Calculated properties

Formula & Space group & Functional & Remark & Electron effective mass [m_e] \\
\hline
tetragonal sodium tetrachloroindate (NaInCl4) & I-4 & LMBJ & - & 1.34 \\
monoclinic Cd4SbAs3Br4 & Cm & r2SCAN+D3(BJ) & doubtful: it relaxed to a cell whose proportions differ from the given one's by over 8% & 0.27 \\
MgSn3O4 & Amm2 & r2SCAN+rVV10 & - & 0.31 \\
Cs3NbSeTe3 & R3m & r2SCAN+D3(BJ) & - & 1.06 \\
tetragonal Cs2GaF5 & P4/mmm & r2SCAN meta-GGA & - & 0.56 \\
monoclinic SrAgI2Br & C2 & r2SCAN+D3(BJ) & - & 0.29 \\
tetragonal Zn2SnSiSb4 & I-4 & DFT (PBEsol) & doubtful: the gap is so narrow that the bands may be inverted & 0.02 \\
cubic Na3AgF3Br & Pm-3m & HSE06 hybrid DFT & - & 0.48 \\
rhombohedral HfZrRh2Sb2 & R3m & DFT (PBEsol) & - & 1.58 \\
hexagonal Na2LiSb & P63/mmc & r2SCAN meta-GGA & - & 0.16 \\
ZnIn2PbCl6 & R3 & DFT (PBEsol) & - & 0.44 \\
tetragonal AgCaSbO4 & I-4 & r2SCAN meta-GGA & - & 0.49 \\